Calculated properties

bare Au(111) surface, ordered monolayer of the phosphonic acid C4H11O3P (R-PO(OH)2 → RPO3H* + ½ H2, R = butyl), 4.58 molecules per square nanometre, with 1 in the computational cell | optB88-vdW on rev-vdW-DF2 geometries (remark: this kind of calculation missed its lab check; such changes were mostly too negative; noisy by about 0.05 eV; without the herringbone reconstruction) | work function change upon coating -1.14 eV
bare monoclinic HfO2(001), ordered monolayer of the phosphonic acid C6H7O3P (R-PO(OH)2 → RPO3H* + H*, R = phenyl, H* on a surface anion), 2.53 molecules per nm², 2 per cell | rev-vdW-DF2 (remark: this kind of calculation missed its lab check; such changes were mostly too negative; protons moved, so the layer isn't quite the equation's product; includes a rearrangement of the surface) | vacuum level shift ΔE_vac on coating, excluding band bending -2.33 eV